First-principles data

PBEsol run on Cs2BaCd2O4 (cesium barium cadmium oxide) in C2/m finished: θ_D from the mean sound velocity = 213.5 K
LDA run on (10-10)-oriented CsK2At3 surface in P-3m1, thickness t = 4.5 Å finished: CBM depth below vacuum = 2.74 eV
PET-OMat-S (machine-learned potential) run on ordered Bi2Se0.5S0.5 in P-3m1, I replacing Se, 1-in-6 replacement finished: ΔE_sub = -0.34 eV
PBEsol run on Au6CuSn12 intermetallic in R-3, (11-20) surface, thickness t = 12.1 Å finished: WF = 4.17 eV
r²SCAN run on TaPt intermetallic in Cmcm, (110) surface, thickness t = 8.1 Å finished: γ_surf = 2.09 J m⁻²
HSE06 run on RaWF6 in R-3m, neutral Li interstitial, 24-atom cell finished: calculated maximum bandgap in the neighbourhood of the Fermi energy = 5.558 eV, calculated energy gap between occupied and unoccupied states = 0.000 eV
PBEsol run on Ru3CoNiAl5 intermetallic in P4mm, (110) surface, thickness t = 8.3 Å finished: average nearest-neighbor distance = 2.483 Å, height difference between the highest and lowest nuclei in the film = 6.329 Å, shortest interatomic distance = 2.389 Å
r²SCAN run on Cr2GaC (chromium gallium carbide) in R3m finished: electronic DOS in a window of about ±0.2 eV centered on the Fermi energy = 0.618 states/eV per atom, ⟨v_F⟩ = 3.088 10⁵ m/s
MS0 run on SrLa2SnO6 (strontium lanthanum tin oxide) in R-3, K replacing Sr, 1-in-4 replacement (remark: doubtful: it includes the strain energy of another functional's geometry) finished: ΔE_sub = 4.78 eV
optB86b-vdW run on (110)-oriented ordered BaSe0.5Te0.5 surface in P4/mmm, thickness t = 16.9 Å finished: CBM depth below vacuum = 2.78 eV
PBEsol run on (11-20)-oriented HgSbAs surface in R3m, thickness t = 5.8 Å finished: average nearest-neighbor distance = 2.760 Å, height difference between the highest and lowest nuclei in the film = 4.433 Å, shortest interatomic distance = 2.653 Å
TPSS run on TiSiGe in Fdd2 finished: electronic DOS in a window of about ±0.4 eV centered on the Fermi energy = 0.362 states/eV per atom
r²SCAN run on KSnF3 (potassium tin fluoride) in P2_1/m, Na replacing K, 1-in-6 replacement finished: lattice parameter a = 4.269 Å, b = 5.827 Å, c = 7.709 Å, average bond length at the dopant site (6 nearest neighbors) = 2.442 Å, atomic volume change ΔΩ/Ω_0 = -2.637 %
r²SCAN run on Au4InSb3 (gold indium antimonide) in Cm finished: electronic DOS in a window of about ±0.4 eV centered on the Fermi energy = 0.381 states/eV per atom
PBEsol run on TaRh3 intermetallic in P6_3/mmc, (0001) surface, thickness t = 6.6 Å finished: electronic DOS in a window of about ±0.2 eV centered on the Fermi energy = 1.080 states/eV per atom
HSE12s run on La2H2Cl3I in P3m1, neutral native La interstitial, 32 atoms per supercell finished: calculated energy gap between occupied and unoccupied states = 0.058 eV, net spin magnetization integrated over the cell = 3 μ_B, highest spin moment of any atom = 0.333 μ_B
r2SCAN+SOC run on (100)-oriented Hf5CN4 surface in C2/m, thickness t = 18.5 Å (remark: doubtful: it includes the strain energy of another functional's geometry) finished: γ_surf = 2.58 J m⁻²
r²SCAN run on BaIn2S2Se2 in Cccm, neutral antisite Ba on the In sublattice, 28-atom host supercell, chemical potentials taken from the elemental phases finished: defect formation energy = -0.74 eV
DD-RSH-CAM run on AgGeAsO5 in C2/c, neutral Ge vacancy, 32-atom cell finished: calculated energy gap between occupied and unoccupied states = 3.441 eV, net spin magnetization integrated over the cell = 0.000 μ_B, highest spin moment of any atom = 0.601 μ_B
PBEsol run on TlGeVCl6 in P312, neutral H interstitial, 27 atoms per supercell finished: calculated maximum bandgap in the neighbourhood of the Fermi energy = 1.156 eV, calculated energy gap between occupied and unoccupied states = 0.000 eV
LDA run on BaSr4Ca intermetallic in P4/mmm, (101) surface, thickness t = 13.3 Å (remark: doubtful: it includes the strain energy of another functional's geometry) finished: γ_surf = 0.45 J m⁻²
PBEsol run on RhCuSe4 (rhodium copper selenide) in P2/m finished: bulk modulus B = 50 GPa
optB88-vdW run on Au6MgCu7 intermetallic in Amm2 (remark: doubtful: it includes the strain energy of another functional's geometry) finished: excess enthalpy over a mechanical mixture of I4/mmm Au3Mg4 and I4/mmm Au3Cu4 = -4.498 meV per atom
r2SCAN+rVV10 run on Sr2Pd3AuGa4 intermetallic in P-4m2 finished: electronic DOS in a window of about ±0.4 eV centered on the Fermi energy = 0.476 states/eV per atom
v2-sregTM run on C15 NbCr2 in Fd-3m, Hf substituting for Cr, 6.25% Hf finished: electronic DOS in a window of about ±0.4 eV centered on the Fermi energy = 0.973 states/eV per atom
PET-MAD-S 1.6 (machine-learned potential) run on Hf3TaNb2C6 (hafnium tantalum niobium carbide) in C2/m, (010) surface, thickness t = 9.6 Å finished: γ_surf = 3.62 J m⁻²
r²SCAN run on triclinic BiNbO4, Sr replacing Bi (6-fold site), 1-in-4 replacement finished: net spin magnetization integrated over the cell = 1 μ_B, highest spin moment of any atom = 0.179 μ_B
HISS+SOC run on Ca2Sn2AsP, (110) film, about 12 Å thick finished: calculated band gap E_g = 0.00 eV
r²SCAN run on SrMgAg2Zn2 intermetallic in P-3m1, (11-20) surface, thickness t = 4.5 Å finished: average nearest-neighbor distance = 2.790 Å, height difference between the highest and lowest nuclei in the film = 2.355 Å, shortest interatomic distance = 2.631 Å
r²SCAN run on Pd16ON31 in R3 finished: lattice parameter a = 14.16 Å, c = 8.679 Å
optB88-vdW run on NbRu3 in I4/mmm, (100) surface, 3.8 Å film (remark: doubtful: it includes the strain energy of another functional's geometry) finished: γ_surf = 2.85 J m⁻²
HSE06+D3(BJ) run on Na2PtI6 (sodium platinum iodide) in R-3, ultrathin sheet, 1L finished: ionization potential (IP) = 6.95 eV